Within PBEsol, GB diffusion of O in fcc Au, Σ9 (114)[1-10] symmetric tilt boundary (remark: the same calculation in r2SCAN missed its lab check) is found to have an energy of substitutional O relative to the lowest-energy O configuration there of 0.30 eV and an E(O_i) − E(most stable O state there) of 0.00 eV.
GB diffusion of O in fcc Cu, Σ9 (114)[1-10] symmetric tilt boundary was studied in PBEsol (remark: the same calculation in r2SCAN missed its lab check), where its energy of substitutional O relative to the lowest-energy O configuration there equals 0.60 eV and its E(O_i) − E(most stable O state there) equals 0.00 eV.
Within PBEsol, O diffusion along the Σ3(111)[1-10] symmetric tilt GB in bcc Mo (remark: the same calculation in r2SCAN missed its lab check) is found to have an energy of substitutional O relative to the lowest-energy O configuration there of 0.81 eV and an E(O_i) − E(most stable O state there) of 0.00 eV.